At the HSE06 level, K$_4$ZnO$_3$ (P$\bar{1}$) shows a computed direct gap E$_g$^dir of 3.24 eV. At the HSE06 level, Be(HCO$_3$)$_2$ (C2/c) shows a computed direct gap E$_g$^dir of 8.32 eV.